According to ωB97M-V//r²SCAN+rVV10, the reaction O-H* + O-Ga(NMe2)2* → (O)2Ga(NMe2)* + HNMe2 (later ligand exchange; following O-H* + Ga(NMe2)3 → O-Ga(NMe2)2* + HNMe2; the grafted Ga is bonded to one O and one OH of the surface) on hydroxylated β-Ga2O3(010), with 5.8 terminal OH and 5.8 bridging OH per nm² (1.37 nm² cell) (remark: r2SCAN+rVV10 missed its lab check on barriers; other bonds change too) has a forward barrier from an intermediate state of 0.34 eV, a reverse barrier from an intermediate of 0.25 eV and an overall energy barrier including desorption (largest rise from any state to a later one) of 1.02 eV.

At the r2SCAN meta-GGA level, the N–H complex (N_B–H_i) in hexagonal boron nitride (at the measured lattice, charge 0, Cs symmetry, atom: the defect's H, with 1 N as neighbours) shows an Einstein frequency along the stiffest axis (all other atoms fixed) of 3492 cm-1, a middle principal Einstein frequency of the atom with the rest of the lattice held fixed of 1204 cm-1 and an Einstein wavenumber along the softest principal axis (all other atoms fixed) of 873 cm-1.

At the r²SCAN+rVV10 level, rock salt GaN with Be on 8.33% of the cation sites and Ge on 8.33% of the cation sites (stress-free, one quasi-random Ga40Be4Ge4N48 cell) (remark: this method missed its lab check) shows an energy difference from the wurtzite phase, E − E_wurtzite of 873.7 meV per formula unit.

At the ωB97M-V/SMD//B3LYP-D4 level, the oxidation of the Ge–Si bond in the SiGe cluster model GeH2(SiH3)-SiH3 by H2O2 in aqueous solution (reactants plus 6 explicit H2O, etchant conc. 1 M, multistep oxidative route) (remark: this method missed its lab check) shows an electronic energy ΔE of the prereaction complex referenced to the free reactants of -22.6 kJ/mol, an electronic energy of the first saddle point (Si–O bond formation) measured from the separated reactants of 40.7 kJ/mol, an electronic energy of the first intermediate relative to the separated reactants (with the bond whole) of 33.4 kJ/mol, a ΔE(TS2, Ge–Si cleavage) relative to separated reactants of 69.4 kJ/mol, an electronic energy of the second intermediate relative to the separated reactants (with the bond broken and nothing in its place) of 47.7 kJ/mol and an electronic energy of the third transition state relative to the separated reactants (Ge-O forms, O-O breaks and H transfer) of 73.4 kJ/mol.

At the harmonic transition-state theory on rev-vdW-DF2 level, the surface reaction CCH2CCHCHCC_ads → CCHCHCC_ads + CH2C_ads over Ir(100) (remark: this method missed its lab check on barriers; the barrier may be too low, as DFT didn't follow the whole path) shows a log10 of the forward rate constant in s⁻¹ at 200 °C of 2.2, a log10 of the forward rate constant in s⁻¹ at 300 °C of 4.2, a log10 of the forward rate constant in s⁻¹ at 400 °C of 5.7 and a base-10 logarithm of the per-site reverse rate constant in s⁻¹ at 300 °C and unit coverages of 5.1.

At the RPBE on r²SCAN geometries level, Nb diffusing by the vacancy mechanism in purple plague [Fm-3m] (replacing aluminum, with an aluminum-site vacancy as its partner) (remark: the same calculation in r2SCAN missed its lab check) shows a diffusion activation energy at constant vacancy concentration of 0.88 eV.

At the HSE06 on r²SCAN+rVV10 geometries level, HfO2:Gd (Pca2₁, 6.25% cation-site substitution, 1.56% of O sites vacant for charge balance) ((111) film with εxx = εyy = +1% in the film plane, one Hf30Gd2O63 SQS supercell, all polar units switched together via the tetragonal phase) (remark: 4f levels left out) shows a calculated energy band gap (at the transition state) of 5.23 eV.

According to PBEsol on HSE06 geometries, the S–Zn complex (S_Si–Zn_Si) in diamond cubic silicon (charge +1, spin 1/2, about Cs symmetry, nucleus: Si with 4 Si at 2.35 to 2.36 Å, 3.81 Å from the atom with the most spin, mean of 2 alike, the higher in isotropic coupling's size of 2 such) (remark: probably depends on the cell's size) has a ∫(ρ↑ − ρ↓) dV over the atom's Voronoi cell of 0.016 electrons.

At the DFT (PBEsol) level, F at the Cu/TaN coincidence phase boundary, (111) plane of Cu against the N-terminated (0001) plane of WC-type TaN (1 solute per 0.66 nm², 4:3 surface unit cell match, twist angle 30°, TaN strain -0.6% and -0.6%) (remark: not checked against measurements; an idealized interface, with no sites tried inside the TaN) shows an energy change on moving the solute from a substitutional site in bulk Cu to the most stable segregation site of -0.63 eV.

According to r2SCAN meta-GGA, the 12 O atoms (those within 4 Å of the defect) at interstitial H (charge -1; as H on metal; nearest metals Zn at 1.9 Å, In at 1.9 Å, In at 2.1 Å, In at 3.1 Å and In at 3.2 Å) in amorphous InGaZnO_x (In/Ga/Zn molar ratio 3/1/1) (remark: not checked against measurements; a learned potential made the glass; usually not the lowest form at this charge; includes a lasting rearrangement of the glass; without the cell's charged background, about 0.2 eV higher per unit of positive charge) has an initial-state ⟨EB(defect) − EB(no defect)⟩ for the O 1s level of the same atoms of -0.02 eV.

At the rev-vdW-DF2 level, Al(C2H5)Cl on Al/Ru-terminated RuAl(110) shows a q_Bader(ads) of 0.48 e, a work-function difference between the surface with and without the adsorbate, one adsorbate per 1.01 nm² of -0.24 eV and a highest harmonic wavenumber of the adsorbate of 2994 cm-1.

According to DFT (PBEsol), the band of the antisymmetric Si-C stretch of CH3 bonded to Si (mixed with the rock of CH3 bonded to Si; motion of the slab's own bonds; 2 modes per cell) at the reacting site after the step O-H* + SiMe3Cl → O-SiMe3* + HCl on a-SiO2 terminated by OH at an areal density of 4.1 nm⁻² (1.5 nm² surface cell) (remark: not checked against measurements; one small patch, and a learned potential made the glass; the product may have lower forms; less sure, as it couples to atoms that were held; rough, from few k-points) has an in-plane IR intensity per cell (x + y) of 29 km/mol.

According to harmonic transition-state theory on RPBE//rev-vdW-DF2, the reaction AlH(CH3)2* → AlH(CH3)* + CH3* on Al/Ni-terminated NiAl(110) precovered with 22.4 Ni per nm² (0.94 nm² cell) (remark: the surface itself rearranges; the program warned about an electronic state; the layer rearranges into a higher form than its reference, and a lower one may exist; an adsorbed state may be short-lived; it may split as it lands) has a log10 of the forward rate constant in s⁻¹ at 200 °C of 3.9, a log10 of the forward rate constant in s⁻¹ at 300 °C of 5.5 and a log10 of the forward rate constant in s⁻¹ at 400 °C of 6.7.

At the r²SCAN+rVV10 level, the short-circuited CoSi2/o-Hf0.5Zr0.5O2/CoSi2 heterostructure (polar Pca2_1 phase, Si-terminated electrodes, all layers (001)-oriented) (8 cation planes thick, ordered alloy, fluorite-type CoSi2 strained to fit the film, abrupt single-domain model, polarization counted from cubic fluorite, with 1/2 N added for each outermost cation at its top interface, polarized away from the top interface) (remark: the same calculation in HSE06 missed its lab check; the electrode is strained by up to 5.1%) shows an n-type SBH (polarization away from the interface) of 1.19 eV, a Φn (P pointing toward the interface) of 1.53 eV, a hole barrier height for polarization directed away from the interface of 3.38 eV and a hole SBH at the interface on the head side of the polarization vector of 3.05 eV.

At the rev-vdW-DF2 level, Hf(cyclo[CCHCHCHCH])(N(CH3)2)3 adsorbed on Si-terminated HfSi(210) (axes b < c < a) (remark: an adsorbate's ring lies on the surface, and has nearly left its metal) shows a shortest Hf-Si distance (adsorbate Hf, surface Si) of 2.81 angstrom, a shortest hafnium-hafnium bond from adsorbate to surface of 3.36 angstrom, a shortest N-Hf distance (adsorbate N, surface Hf) of 2.31 angstrom, a shortest C-Si distance (adsorbate C, surface Si) of 2.06 angstrom, a shortest C-Hf distance (adsorbate C, surface Hf) of 2.43 angstrom and a shortest H-Hf distance (adsorbate H, surface Hf) of 2.24 angstrom.

At the HSE06 on r²SCAN+rVV10 geometries level, Ce-substituted ZrO2 (monoclinic, P21/c) with a Ce cation fraction of 6.25% (epitaxially strained to the (001) plane of the polar phase at +3% biaxial strain, in its own lowest-energy orientation, single Zr30Ce2O64 SQS) (remark: not checked against measurements) shows an offset of the highest occupied level from that of the polar Pca2_1 film, aligned at the anions of 0.00 eV and a conduction band minimum relative to that of the polar Pca21 film (aligned at the anions) of 0.26 eV.

According to optB88-vdW//rev-vdW-DF2, the reaction Rh(CH2CHCHCH2)(Cp)* + O* → Rh(CH2CHCHCH2)* + cyclo[CH(O)CHCHCHCH]* on Rh(111) precovered with 10.2 O per nm² (1.57 nm² cell) (remark: the same calculation in rev-vdW-DF2 missed its lab check on clean surfaces' barriers; an adsorbate's ring lies on the surface, and has nearly left its metal; the barrier may be too high, as the path starts above the reactants' lowest state; the barrier may be too low, as DFT didn't follow the whole path; DFT didn't follow the whole path) has a transition-state energy relative to the separately adsorbed reactants of 1.82 eV.

At the r2SCAN meta-GGA level, Ca on Al's site next to Ge on Al's site in alpha-Al2O3 [R-3c] (charge 0, atom: O with 2 Al at 1.84 to 1.89 Å, 1 Ge at 1.92 Å and 1 Ca at 2.33 Å, 1.9 Å from the defect) shows a ground-state Bader charge of O of -1.53 e and a shift in the QTAIM atomic charge of O from its value in the defect-free crystal of 0.15 e.

At the ωB97M-V/SMD//B3LYP-D4 level, Si–Si bond oxidation by ClO⁻ in water at a SiF2-Si edge site of the H-capped Si10 cage cluster modeling Si(100) (one-step oxidation, [etchant] = 1 M, 3 extra explicit H2O) (remark: this method missed its lab check; rough, as its top isn't a saddle; only the oxidant's O transfer was searched, and its Cl transfer may be much faster) shows a contribution of the gas-phase electronic energy to Δ‡G at T = 25 °C of -100.8 kJ/mol, an implicit solvation term in ΔG‡ (25 °C) of 57.6 kJ/mol, a ZPE contribution to ΔG‡ at 25 °C of 13.4 kJ/mol, a thermal correction to ΔH‡ at 25 °C (ZPE not included) of -1.8 kJ/mol and a −TΔS‡ at 25 °C of 64.3 kJ/mol.

At the r2SCAN meta-GGA level, the vacancy–H complex (V_Se–H_i) in sphalerite zinc selenide (defect charge of +1) (remark: such values missed their lab check, which had only other elements) shows a Zn 2p binding-energy shift from the defect-free crystal in the initial-state approximation (average of 2 atoms 2.0 Å from the defect center) of 0.47 eV, a Zn 2p binding-energy shift from the defect-free crystal in the initial-state approximation (average of 2 atoms 3.3 Å from the defect center) of 0.85 eV, a Se 3d binding-energy shift from the defect-free crystal in the initial-state approximation (average of 4 atoms 3.7 Å from the defect center) of 0.27 eV, a Se 3d binding-energy shift from the defect-free crystal in the initial-state approximation (average of 2 atoms 3.8 Å from the defect center) of 0.34 eV, a Se 3d binding-energy shift from the defect-free crystal in the initial-state approximation (average of 2 atoms 4.1 Å from the defect center) of 0.46 eV and a Se 3d binding-energy shift from the defect-free crystal in the initial-state approximation (average of 4 atoms 4.3 Å from the defect center) of 0.48 eV.

At the r2SCAN meta-GGA level, Mg on Si's site next to Mg on Si's site in beta-Si3N4 [P63/m] (charge -2) shows a Bader effective charge of an individual Si atom at a distance of 3.2 Å from the defect center of 3.04 e, a q_Bader(Si) averaged over 3 atoms 3.3 Å from the defect center of 3.07 e, a Bader effective charge of an individual Si atom at a distance of 3.7 Å from the defect center of 3.09 e and a Bader effective charge of an individual Si atom at a distance of 4.4 Å from the defect center of 3.08 e.

According to HSE06 hybrid DFT, O interstitial near the amorphous Al2O3/amorphous SiO2 interface (5.5 Å deep in the amorphous Al2O3 measured from interface #2, number of bonds: 1 to O for charge +2 e, 2 to Al for charge -2 e) (remark: one site in one model) has a net spin moment, q = +2 of 2 Bohr magnetons, a shortest bond length of the O atom, to O, charge state +2 of 1.193 angstrom, an intrinsic atomic orbital (IAO) partial charge of O in charge state +2 of 0.11 e and a largest Hirshfeld-projected spin on any one atom, an O atom, charge state +2 of 0.91 Bohr magnetons.

According to HSE06 ΔSCF on r²SCAN geometries, the Hf–vacancy complex (Hf_Al–V_Al) in 2H-aluminum nitride (charge -2, atom: N with 3 Al at 1.78 to 1.80 Å, 2.1 Å from the defect) (remark: such values missed their lab check) has an EB(N 1s) − EB(N 1s, perfect crystal) of -2.69 eV.

At the HSE06 hybrid DFT level, vacant O site near the boundary between non-crystalline HfO2 and non-crystalline InGaZnO4 (z = 0.8 Å into amorphous InGaZnO4, with z = 0 at interface 1) (remark: one site in one model; one charge is only metastable; the glass itself may hold the carrier; a nearby site is lower; a lower state of another sort isn't counted; includes a wider rearrangement of the stack; a lower structure may be missing; this method missed its lab check) shows a +2/0 trap level above the valence band edge of amorphous InGaZnO4 of 3.52 eV.

According to r²SCAN+rVV10, an antiparallel MgCl2-on-ZrS2 bilayer along the AbC AcB → AbC BaC sliding path (stacking sequence read from the bottom up, capital letters denote anions, lattice-matched by strain) (remark: not checked against measurements) has a lattice constant of 3.654 angstrom, an equi-biaxial in-plane strain ε∥ in ZrS2 of -0.63 %, an equi-biaxial in-plane strain ε∥ in MgCl2 of 1.13 %, a change in the vacuum-to-vacuum electric potential difference, top minus bottom of -6.5 mV, a switchable out-of-plane polarization P_2D (half the absolute change in dipole per area) of 0.029 pC/m and an areal interlayer binding energy of the AbC AcB stacked bilayer of 13.18 meV/Å².

According to PBEsol ΔSCF on r²SCAN+rVV10 geometries, a surface O atom (bonded to 3 Zr, and to Cl of the adsorbate; 0.9 Å below the adsorbate-free surface's top heavy atom) beside intact adsorbed ClF3 on ZrO2(-111) (monoclinic, hydroxylated, bridging OH at 4.5 nm⁻²) (surface coverage 0.75 nm⁻²) (remark: its lab check passed, but had no case like this; at best metastable, as a reacted form is lower) has an O 1s binding energy (referenced to the vacuum level of the adsorbate-free surface, calibrated to one measured line) of 535.41 eV and an O 1s relative binding energy (substrate line set to zero) of 0.58 eV.

According to r2SCAN meta-GGA, P incorporated on the C sublattice complexed with vanadium incorporated on the Si sublattice in 4H-silicon carbide [P63mc] (lowest-energy configuration for each charge state) (remark: not checked against measurements) has a lowest principal value of the defect elastic dipole, q = +1, Fermi energy at the valence-band maximum (expansion positive) of 6.1 eV, an elastic dipole P_mid (intermediate eigenvalue, positive for outward expansion of the crystal), charge +1, EF = VBM of 25.6 eV and a highest principal component of the elastic dipole tensor, P_max (charge state +1, Fermi level at the valence band maximum, positive for expansion of the host) of 25.9 eV.

At the PBEsol on r²SCAN+rVV10 geometries level, a freestanding (0001)-oriented film of wurtzite GaN (P63mc, 7 cation layers thick) (2×2 supercell, 3 × (OH⁻ on the +P face, H⁺ on the −P face), 1 Y_Ga per 35 Å² cell in the outermost −P cation layer) (remark: the same calculation in r2SCAN+rVV10 missed its lab check) shows an E_seg (vs. film center, negative = favorable) of -0.037 eV per Y.

According to LAK on r²SCAN geometries, an In atom (bonded to 5 O; 3.29 Å from the defect) at an O vacancy holding one H (charge +1; as H on metal; the missing O was bonded to 2 In, 1 Ga and 1 Zn; nearest metals Zn at 2.0 Å, In at 2.2 Å, In at 2.3 Å, Ga at 2.5 Å and In at 3.3 Å) in amorphous InGaZnO_x (In/Ga/Zn molar ratio 1/2/1) (remark: such values missed their lab check, which had only other elements; a learned potential made the glass) has a ¹¹⁵In NMR quadrupolar coupling parameter C_Q of -105 MHz.

According to DFT-LDA, a bilayer of MoSiGeN4 (N-Ge-N-Mo-N-Si-N from the bottom) on MoSi2N4 in AbBcBbA AbBcBbA stacking (sites lettered from the bottom, anions in capitals, strained to a common lattice) (remark: not checked against measurements) has a ΔE w.r.t. AbBcBbA BcCaCcB stacking of 46.35 meV per unit cell, an interlayer gap Δz between the interfacial atomic planes of 3.567 angstrom and an out-of-plane potential difference (top minus bottom, in vacuum) of 555.2 mV.

According to RPBE//r²SCAN+rVV10, the reaction HCl(g) → HCl(surface, split or whole) on Si0.5Ge0.5(100)-(2×1) bearing one H on each dimer atom, following adsorption of 4.9 HCl per square nanometre (1.23 nm² supercell) (remark: r2SCAN+rVV10 missed its lab check on metals; a rebuilt layer, which a real surface needn't reach; one random arrangement of the alloy) has an average ΔE of reaction over the coverage range from zero to the present coverage of -0.48 eV and an incremental reaction energy, averaged from 3.3 per nm² up to this coverage of -0.62 eV.

At the r2SCAN meta-GGA level, a Ga atom (neighbours O at 1.91, 1.93, 2.05, 2.10 and 2.12 Å; H at 1.76 Å; nearest metal Ga at 2.99 Å; 1.76 Å from the defect) at an O vacancy with one H 3.6 Å away (charge -1; as H on metal; the missing O was bonded to 2 In and 1 Ga; the metals nearest to the vacant site are Zn at 1.5 Å, In at 1.9 Å, Zn at 2.1 Å, Zn at 2.6 Å and Ga at 3.0 Å) in amorphous phase of InGaZnO4 (270 K/ps quench) (remark: such values missed their lab check; a learned potential made the glass; metals trap two of the electrons, and in HSE06 such forms are almost never as stable as charge +1; includes a lasting rearrangement of the glass) shows a gallium-71 quadrupolar coupling C_Q of 17.1 MHz and an EFG tensor asymmetry of 0.53.